formula & case & functional & remark & change in the electrode's Bader electron count caused by the defect & net atomic charge of F from Bader analysis [e] \\
\hline
F on O's site in a stack of monoclinic HfO2(010) between TiN(001) electrodes with 3.7 more O per nm² & 4.7 Å from the electrode's outer plane at interface 1, in the monoclinic HfO2, at a site bonded to 3 Hf, 9.4×10¹³ per cm² & LAK & one site in one model & 0.69 & -0.80 \\